Computed values

BaMg₂BiSb [P3m1]; r2SCAN meta-GGA; powder d_eff 7.54 pm/V; maximum SHG coefficient d for parallel pump and harmonic polarizations 12.2 pm/V; Miller's rule coefficient Δ 0.012 pm/V
ordered Ba₀.₇₅Sr₀.₂₅TiO₃ [I4mm]; r2SCAN meta-GGA; powder d_eff 12.1 pm/V; maximum SHG coefficient d for parallel pump and harmonic polarizations 14.5 pm/V; Miller's rule coefficient Δ 0.135 pm/V
sodium cyanate [R3m]; r2SCAN meta-GGA; powder d_eff 0.86 pm/V; maximum SHG coefficient d for parallel pump and harmonic polarizations 1.79 pm/V; Miller's rule coefficient Δ 0.582 pm/V
CaCl2·6H2O [P321]; r2SCAN meta-GGA; powder d_eff 0.12 pm/V; maximum SHG coefficient d for parallel pump and harmonic polarizations 0.17 pm/V; Miller's rule coefficient Δ 0.040 pm/V
ordered BaHf₀.₂₅Ti₀.₇₅O₃ [I4mm]; r2SCAN meta-GGA; powder d_eff 6.32 pm/V; maximum SHG coefficient d for parallel pump and harmonic polarizations 7.59 pm/V; Miller's rule coefficient Δ 0.082 pm/V
Ca₃Sn₂O₇ [Cmc2₁]; r2SCAN meta-GGA; powder d_eff 0.33 pm/V; maximum SHG coefficient d for parallel pump and harmonic polarizations 0.49 pm/V; Miller's rule coefficient Δ 0.016 pm/V
CuGa₅S₈ [C2]; r2SCAN meta-GGA; powder d_eff 14.3 pm/V; maximum SHG coefficient d for parallel pump and harmonic polarizations 20.7 pm/V; Miller's rule coefficient Δ 0.104 pm/V
SeF [P1]; r2SCAN meta-GGA; powder d_eff 25.5 pm/V; maximum SHG coefficient d for parallel pump and harmonic polarizations 55.6 pm/V; Miller's rule coefficient Δ 0.570 pm/V
Li₇SbO₆ [R3]; r2SCAN meta-GGA; powder d_eff 0.42 pm/V; maximum SHG coefficient d for parallel pump and harmonic polarizations 0.60 pm/V; Miller's rule coefficient Δ 0.053 pm/V
C₆H₁₅BrN₃NaO₃ [P31c]; r2SCAN meta-GGA; powder d_eff 0.40 pm/V; maximum SHG coefficient d for parallel pump and harmonic polarizations 0.63 pm/V; Miller's rule coefficient Δ 0.083 pm/V
BaBAsO₅ [P3₁21]; r2SCAN meta-GGA; powder d_eff 0.05 pm/V; maximum SHG coefficient d for parallel pump and harmonic polarizations 0.07 pm/V; Miller's rule coefficient Δ 0.007 pm/V
Ag₂BeSnS₄ [I4̄2m]; r2SCAN meta-GGA; powder d_eff 9.63 pm/V; maximum SHG coefficient d for parallel pump and harmonic polarizations 13.2 pm/V; Miller's rule coefficient Δ 0.053 pm/V